Computed values

Task: estimate the r2SCAN result for a (010)-oriented slab of FeCo<sub>2</sub>B (roughly 10 Å in thickness, outermost Co sites occupied by Mn).
Answer: density of states within about 0.2 eV of the Fermi level 0.668 states/eV per atom, spin polarisation near the Fermi level -37.16 % and largest spin moment on one atom 3.710 μB